r2SCAN+rVV10 with HSE06 band edges run on P213 FeSi(100) on P42/mnm GeO2(100) finished: valence-band edge of FeSi above that of GeO2 = 2.86 eV, conduction-band edge of FeSi above that of GeO2 = 0.565 eV